Q: What does r²SCAN give for the (110) Co$_3$CdN surface (Pm-3m, no. 221) (top layer 2 Co, then CoCdN)?
A: The work function is 4.2 eV.

Task: estimate the r²SCAN+rVV10 result for the (011) SrAu$_2$SnS$_4$ surface (I222, no. 23) (top layer a half layer of Sr, then S).
Answer: tensile surface stress averaged over directions 0.1 N/m

Task: estimate the r²SCAN+rVV10 result for TaMo$_4$Se$_{10}$ (P1, no. 1).
Answer: volume 21 Å³ per atom

Q: What does r²SCAN give for a random solid solution of BAs$_{1-x}$N$_x$ (x = 0.031) (F-43m, no. 216)?
A: The mixing energy is 56.2 meV/atom, the interaction parameter is 3.772 eV per shared site, the density is 5.20 g/cm³ and the volume above Vegard's law is 0.2 %.

Task: estimate the r²SCAN result for the (10-10) Zr$_2$TiC$_3$ surface (P-3m1, no. 164) (top layer C (out of ZrC), then Zr (out of ZrC) and TiC).
Answer: outer atoms move out from slab middle (C) -0.42 Å

Task: estimate the r²SCAN with HSE06 band edges result for a F atom occupying an O lattice site in K$_3$Ge(OH)S$_3$·H$_2$O (P-1, no. 2) (site 2i at 0.4 0.0 0.29).
Answer: transition level above valence band (+1/-1) 2.48 eV and transition level below conduction band (+1/-1) 1.79 eV

Q: What does HSE give for migration of the Al interstitial in rutile SnO$_2$ (3+ charge state)?
A: The migration barrier (along [0 0 1]) is 0.20 eV.

Task: estimate the HSE result for a C atom occupying a Sb lattice site in half-Heusler ScPtSb.
Answer: transition level above valence band (0/-1) 0.02 eV and transition level below conduction band (0/-1) 0.92 eV

Task: estimate the HSE result for a vacant vanadium site in zircon ScVO$_4$ (remark: further charges may be stable).
Answer: emission width at 300 K (electron capture at charge +2) 0.88 eV

Q: What does HSE give for Mn3PSe8 (R-3m)?
A: The theoretical layer band gap is 0.00 eV.

Q: What does r²SCAN give for a dilute solid solution of silicon in Nb$_2$B$_3$ (Cmcm, no. 63) (remark: it replaces B; with a chemical potential of -0.56 eV for the replaced atom)?
A: The heat of solution from its element is 1.20 eV.

Q: What does HSE give for a defect pair of a vacant O site and an In atom occupying a Ga lattice site in beta-Ga$_2$O$_3$ (C2/m, no. 12)?
A: The net spin moment (charge +2) is 0 μB and the net spin moment (charge 0) is 0 μB.